Crystal & Space group & System & Method & Calculated band gap E$_g$ [eV] & experiment \\
\hline
CaBaLi$_2$P$_2$ & P-3m1 & (11-20) slab, slab thickness = 4.4 Å & r²SCAN & 1.00 & - \\
monteponite (CdO) & - & - & PBEsol & 0.00 & optical gap = 2.2 eV \\
BaYPd2Ga2 & P-3m1 & - & r2SCAN+SOC & 0.00 & - \\
Pt$_3$V & Pm-3m & - & HSE06 & 0.00 & - \\